formula	theory	result
O2 on a monolayer of Ru on Re(0001), with oxygen at 3/4 ML	HSE06 (our DFT code)	O2 dissociation barrier 0.80 eV; O2 dissociative adsorption energy -3.33 eV; work function before O2 arrives 6.65 eV
vacancy-containing Ru (10-12) grain boundary (large-volume Ru site vacant)	r²SCAN	segregation energy per defect -0.393 eV; boundary energy 3.254 J/m²; excess volume 0.901 Å
W Σ19(116) GB with interstitial B at site 2	r2SCAN (our DFT code, on a learned potential's structure, mesh ang: 32)	segregation energy per defect -3.88 eV; boundary energy 0.77 J/m²
Σ11(332) grain boundary in Mo with substitutional S at both the loose and tight sites	r2SCAN (VASP, on a learned potential's structure, cutoff ev: 450, mesh ang: 32, semicore: True)	segregation energy per defect -1.79 eV
O$_{2}$ on a Rh monolayer on Ru(0001) with 3/4 ML of preadsorbed O	BEEF-vdW (VASP)	O2 dissociation barrier 1.35 eV; O2 dissociative adsorption energy -0.24 eV; work function before O2 arrives 6.65 eV
C for Si in the film (site 1, with 4 Ti and 1 Si as neighbours) at a contact of amorphous Ti0.50Si0.50 on Si, sample 1	r²SCAN	volume added by the dopant -12.2 Å³; energy left once the dopant is taken out 0.00029 eV; volume change left once the dopant is taken out, in size 0.057 Å³
substitutional antimony impurity at the amorphous-Ti$_{0.50}$Si$_{0.50}$-on-Si contact (sample 7, atomic plane 1, Si site 3, first shell of 4 Ti and 2 Si)	a tunnelling model on HSE06 + SOC	log10 of the contact resistivity in Ω cm² -8.99
Si diffusion step along Si(0)-Si(II)-O at the Si(001)-SiO$_{2}$ boundary (structure A, entry 38, 2.34 Å Si-Si bond, 143° Si-O-Si angle)	HSE06 (CP2K, on relaxed structures, arrangements: 3)	formation energy relative to the atom in crystalline Si 4.26 eV